Computed values

r2SCAN molecular dynamics gives the recoil ejection of Hf from the surface of m-HfO2(-111) + 0.8 HF nm⁻² (added to the bare surface) (kick along the outward normal to the Hf atom, which has 6 Hf-O and 1 Hf-F bonds to the surface and lies 1.71 Å below the highest atom, 1.31 nm² cell at 0 K, one trajectory after a recoil of 25.3 eV) a net potential-energy increase ΔE_p after 113.43 fs of 14.44 eV, a net potential-energy increase ΔE_p after 146.25 fs of 16.35 eV, a net potential-energy increase ΔE_p after 177.22 fs of 16.50 eV, a net potential-energy increase ΔE_p after 206.95 fs of 16.08 eV and a net potential-energy increase ΔE_p after 241.94 fs of 18.55 eV.
r2SCAN molecular dynamics gives one impact of a neutral 5 eV F atom on F/Si(100) at a coverage of 13.5 atoms/nm² (starting from the clean p(2×2) buckled-dimer surface) (incident along the normal, aimed at a point 0.1 Å from the highest Si atom, on a line that passes 1.30 Å from F 0.8 Å above the top and 1.50 Å from F 0.6 Å above the top, slab at 0 K, depths below the host's highest atom, negative above it) (remark: the total energy wasn't well conserved; one trajectory, not a mean) a net potential-energy increase ΔE_p after 58.6 fs of 1.89 eV, a net potential-energy increase ΔE_p after 84.7 fs of 1.23 eV, a net potential-energy increase ΔE_p after 108.1 fs of -0.40 eV, a net potential-energy increase ΔE_p after 142 fs of 1.21 eV, a net potential-energy increase ΔE_p after 198.2 fs of 0.26 eV and a net potential-energy increase ΔE_p after 223.9 fs of 0.91 eV.